DFT results

According to transition-state theory on HSE06-D3(BJ)//r²SCAN+rVV10, the reaction H2(g) + C2H5* → H* + C2H6(g) (exchange with a surface group; the molecule's H atom bonds to the surface group's C atom, and the rest of the molecule stays on the surface) at a surface Ga atom on otherwise bare GaN(10-10) (neighbouring N site occupied by H, cell area 1.32 nm²) (remark: not checked against measurements) has a log10(rate/s⁻¹) per free site from the gas at 1 Torr, 700 °C of -2.0, a log10(rate/s⁻¹) per free site from the gas at 1 Torr, 900 °C of -1.0 and a log10(rate/s⁻¹) per free site from the gas at 1 Torr, 1100 °C of -0.4.